{"formula": "rock-salt SiC", "sg": "#225", "case": "(001) slab, 16.2 Å film", "xc": "PBE+D3", "remark": "doubtful: it includes the strain energy of another functional's geometry", "γ_surf [J/m²]": 1.79, "expt.": "SiC (phase not stated): mean surface energy = 2.8 J/m² (ceramic)"}
{"formula": "alpha-cristobalite SiO2", "case": "(001) slab, 5.3 Å film", "xc": "DFT (PBEsol)", "γ_surf [J/m²]": 2.06, "expt.": "SiO2 (amorphous): mean surface energy = 0.27 J/m² (surface enthalpy)"}
{"formula": "ordered Sc0.75Al0.25N", "sg": "#166", "case": "(11-20) slab, 7.7 Å film", "xc": "MACE-MPA-0 (machine-learned potential)", "γ_surf [J/m²]": 2.49}
{"formula": "CuPt-ordered In0.5Ga0.5P", "sg": "#160", "case": "(11-20) slab, 7.9 Å film", "xc": "DFT (PBEsol)", "γ_surf [J/m²]": 0.72}
{"formula": "ordered CdS0.5Se0.5", "sg": "#166", "case": "(11-20) slab, 7.9 Å film", "xc": "DFT (PBE)", "γ_surf [J/m²]": 0.42}
{"formula": "calcium magnesium oxide (CaMgO4)", "sg": "#14", "case": "(001) slab, 10.3 Å film", "xc": "DFT (PBEsol)", "γ_surf [J/m²]": 0.67}
{"formula": "ordered Sc0.25In0.25Al0.5N", "sg": "#156", "case": "(11-20) slab, 5.0 Å film", "xc": "PET-OMat-S+D3(BJ) (machine-learned potential)", "γ_surf [J/m²]": 1.89}
{"formula": "cubic ZnS", "case": "(110) slab, 11.4 Å film", "xc": "r2SCAN meta-GGA", "γ_surf [J/m²]": 0.55}